Simulation summary

Within r2SCAN meta-GGA, GaPtPdHf [F-43m, cubic] is found to have an interband ε_2 at 3 eV of 10 and an interband ε_2 at 5 eV of 11.